Computed values

Calculations on Sn2Si2GeC3 in No. 8 with PET-MAD-S 1.6 (machine-learned potential) (remark: doubtful: the cell and its end members may not have kept one structure) yield an enthalpy of mixing ΔH_mix from the Imm2 end members SnSiGe2 and SnSiC2 of -13.06 meV per atom.
With PBE, we obtain for GaAlSbAs in No. 24 a hole eff. mass (directional harmonic avg.) of 0.105 m_0 and an enthalpy of mixing ΔH_mix from the P-4m2 end members GaAlSb2 and GaAlAs2 of 15.89 meV per atom.